Computed values

compound, space group, case, functional, remark, result, measured
AcTh3N5, R3m, -, r²SCAN, -, formation energy -1.7 eV per atom, -
Zr3PbSi4O16, I-42d, -, r2SCAN+rVV10, -, calculated band gap E_g 2.8 eV, -
Sr2NiNbO6, R-3, -, r²SCAN, -, cell volume per atom 12 A^3/atom, -
Rb2SnOF4, P4/mmm, -, r2SCAN+rVV10, -, cell volume per atom 19 A^3/atom, -
ZrGaCl, P4/nmm, -, r2SCAN+rVV10, -, density 5.66 g cm⁻³; cohesive energy per atom 4.50 eV per atom; DOS(E_F) 0.293 per eV per atom, -
Rh2SrB2, Fddd, (111)-oriented surface, r²SCAN, -, specific surface energy 1.2 J m⁻², -
"solid solution of 20 mol% GaP in GaAs, Be-doped at a level of 10^17.23 cm⁻³, grown under hydrogen (10^−1 bar, 650 °C, anion share 0.57) and thermally annealed at 550 °C", -, -, our DFT code (r2SCAN), -, acceptor transition level relative to the VBM 0.0240 eV; dopant chemical potential relative to saturation -1.11 eV, -
BiBa3BO3, P-421m, -, r2SCAN+rVV10, -, formation energy -2.5 eV per atom, -
RuNiBaP2, P4/nmm, -, r2SCAN+rVV10, -, cell volume per atom 19 A^3/atom, -
alpha-GeTe, R3m, -, r²SCAN, -, density 5.94 g cm⁻³; E_hull (compound itself excluded from the hull) 36 meV atom⁻¹; cohesive energy per atom 3.10 eV per atom, "density 6.29 g/cm³ (rhombohedral, low-temperature, x-ray density), cohesive energy 589 kJ/mol (heats of formation)"
ThBiO, P4/nmm, spin-unpolarized, r²SCAN, -, formation energy -2.3 eV per atom, -
ZnBeCaAs2, P-3m1, -, HSE06, -, calculated band gap E_g 1.2 eV, -
TaTlF6, R-3, -, r²SCAN, -, net spin moment 0.0 Bohr magnetons per atom, -
"Ru: the Ru(0001) surface with 4 N added, structure 0a7d54", -, -, our DFT code (PBEsol), -, energy referenced to the starting point -0.76 eV, -
Pt4LaCs, P3m1, -, r2SCAN+rVV10, -, density 9.34 g cm⁻³; E_hull (compound itself excluded from the hull) 80 meV atom⁻¹; cohesive energy per atom 5.58 eV per atom; DOS(E_F) 0.73 per eV per atom, -
Er3Pt2, P-3m1, compare: mixture, PBEsol against the same mixture, -, energy above the competing phase assemblage at the GGA-PBEsol level 32 meV atom⁻¹, -
LaSbSe, I4/mmm, -, r2SCAN+rVV10, -, cell volume per atom 28 A^3/atom, -
Lu9Ba, P-6m2, "(0001)-oriented surface, another termination", PBE, -, specific surface energy 0.7 J m⁻², -
"CoSi2 on Si, type B, 1/3 B in plane 0, doped to 3 × 10²⁰ cm⁻³", -, -, our DFT code (PBE), -, work of separation 2.88 J m⁻²; depth of the Fermi energy within the bands of the slab itself 0.00 eV; log10 of the n-type specific contact resistivity -8.87 Ω cm²; log₁₀(p-type contact resistivity ρ_c) -9.07 Ω cm², -
GaPt3Pd2, C2/m, -, r²SCAN, -, formation energy -0.3 eV per atom, -
ScBaSi, P4/nmm, (001)-oriented surface, r2SCAN+rVV10, -, electron work function 2.6 eV, -
Al2Cu2SeS3, Pm, -, r2SCAN+rVV10, -, formation energy -0.9 eV per atom, -
"Si with 15% Ge, doped with 10^18.4 cm⁻³ B, grown at 900 °C with 10^−4 bar of hydrogen, annealed at 900 °C", -, -, "HSE (25% exact exchange in Si, 33% in Ge) defect energies in mass action", an upper limit, log10 of the compensating charge concentration in cm⁻³ 12, -
VThB4, Cmmm, -, r²SCAN, -, maximum local magnetic moment 0.99 μ_B; μ_0M_s 0.00 T; magnitude of the spin polarization at the Fermi level 0.0 %; FM stabilisation energy against the most favourable competing order -58 meV per magnetic atom, -
PdAsSe, P213, (100)-oriented surface, RPBE, -, DFT (RPBE) adsorption energy for C* 4.27 eV; CH3 adsorption energy (RPBE) 0.67 eV; C adsorption energy minus CH3 adsorption energy (RPBE) 3.60 eV, -
"ZnTe, doped with 10^17.4 cm⁻³ As, grown at 950 °C with anion share 0.5", -, -, our DFT code (r2SCAN), -, base-10 logarithm of the hole concentration per cm³ 18.45; dopant chemical potential relative to saturation -1.07 eV, -
"magnesium-doped CuAlO2 with a dopant concentration of 10^17.6 cm⁻³, annealed at 550 °C after growth at 1100 °C, an anion share of 1, a copper share of 0 and a hydrogen partial pressure of 10^−0.5 bar", -, -, VASP (PBEsol), "hydrogen from H2 or its compound with the anion, whichever gives it the lower chemical potential", log10 of the compensating charge concentration in cm⁻³ 16.72, -
ZnBa2, I4/mmm, -, r²SCAN, -, formation energy -0.2 eV per atom, -
YTeS, Cmce, -, r²SCAN, -, cell volume per atom 27 A^3/atom, -
Sc2LiNaO4, R-3m, -, r²SCAN, -, formation energy -3.2 eV per atom, -
"10% GaAs-alloyed GaP:Be (N_Be = 10^19.1 cm⁻³, T_growth = 1000 °C, anion share = 0.45)", -, -, HSE (33% exact exchange) defect energies in mass action, "in holes, at the solubility limit", log10 of the doping limit per cubic centimeter 19.48, -
Au on 2-plane MgS on InP(110), -, -, PBEsol, -, log10 of the mid-gap state density 13.30 per eV and cm²; work of separation 1.21 J m⁻²; pinning factor S 0.48, -